Formula, Symmetry, Theory, Theoretical band-gap energy [eV]
SnGeSi₂O₈, Pm, GW (G₀W₀@PBE), 4.04